Compound	Symmetry	Case	Method	Remark	Result	measured
orthorhombic IrCu	No. 65	-	DFT-PBEsol	-	density of states within about 0.2 eV of the Fermi energy 1.060 states/eV per atom; average v_F 3.852 10⁵ m/s	-
trigonal Zr4Al2CN	No. 164	+2.4% biaxial strain in the (0001) plane, other dimensions held	optB88-vdW	-	density of states within about 0.2 eV of the Fermi energy 0.339 states/eV per atom	-
trigonal WNb2C3	No. 164	-2% biaxial strain in the (0001) plane	DFT-PBE	-	density of states within about 0.2 eV of the Fermi energy 0.409 states/eV per atom; strain energy per atom 16.35 meV/atom; average in-plane stress (tensile positive) -11.80 GPa	-
cubic PtFe	No. 221	-	PW91	not the ground state	density of states within about 0.2 eV of the Fermi energy 1.254 states/eV per atom; average v_F 3.424 10⁵ m/s; degree of spin polarisation around E_F -79.50 %; largest local spin magnetic moment μ_spin 2.856 μB	PtFe (chemically ordered): ordered moment = 2.8 μB (for Fe, neutron diffraction)